compound, symmetry, case, theory, remark, result
HfZr₂TiO₈, Cm, -, GGA-PBEsol, -, directional harmonic mean hole mass ⟨1/mh*⟩⁻¹ 3.192 m₀
Pb₃Zn₃TeS₂Se₃, P31m, -, LDA, -, directional harmonic mean hole mass ⟨1/mh*⟩⁻¹ 0.645 m₀
InAl2P2As, Imm2, -, GGA-PBEsol, -, directional harmonic mean hole mass ⟨1/mh*⟩⁻¹ 0.247 m₀
SrCaPb2O6, I-42m, -, LDA, doubtful, directional harmonic mean hole mass ⟨1/mh*⟩⁻¹ 0.696 m₀
Ge5SiN8, F-43m, -, GLLB-SC, doubtful, directional harmonic mean hole mass ⟨1/mh*⟩⁻¹ 0.794 m₀
MgGeO₂, P4/nmm, -, r²SCAN, doubtful, directional harmonic mean hole mass ⟨1/mh*⟩⁻¹ 1.394 m₀
MoWS2Se2, P-6m2, "+1.5% biaxial strain in the (0001) plane, other dimensions held", LDA, -, directional harmonic mean hole mass ⟨1/mh*⟩⁻¹ 0.659 m₀
GaAl₂B₂N₅, Cm, uniaxially strained by -1% along [001], LDA, doubtful, directional harmonic mean hole mass ⟨1/mh*⟩⁻¹ 0.847 m₀
cubic BaTiO3, Pm-3m, at 4.5 GPa, GGA-PBEsol, doubtful, directional harmonic mean hole mass ⟨1/mh*⟩⁻¹ 1.085 m₀
NbSe₂Br₂, C2/m, "(001) in-plane biaxial strain of +3.6%, no out-of-plane cell relaxation", PBE+D3(BJ), doubtful, directional harmonic mean hole mass ⟨1/mh*⟩⁻¹ 1.569 m₀
CaPbHfTiO₆, P-42₁m, -, PBEsol+U, -, directional harmonic mean hole mass ⟨1/mh*⟩⁻¹ 1.291 m₀; energy relative to the I-4 ordering 2.036 meV/atom
Zn5S4Te, I-4m2, +1% biaxial strain in the (001) plane, GGA-PBEsol, doubtful, directional harmonic mean hole mass ⟨1/mh*⟩⁻¹ 0.469 m₀
In2AlN3, P-3m1, +1.2% uniaxial strain along [11-20], GGA-PBE, -, directional harmonic mean hole mass ⟨1/mh*⟩⁻¹ 0.635 m₀
titanium orthosilicate, P2, (001) in-plane biaxial strain of -0.5%, GGA-PBEsol, doubtful, directional harmonic mean hole mass ⟨1/mh*⟩⁻¹ 2.159 m₀
Sr₂TiSnO₆, I4/m, uniaxially strained by -0.75% along [001], LDA, doubtful, directional harmonic mean hole mass ⟨1/mh*⟩⁻¹ 1.764 m₀
GaB₃N₃P, Pmm2, -, r²SCAN+D3(BJ), doubtful, directional harmonic mean hole mass ⟨1/mh*⟩⁻¹ 0.588 m₀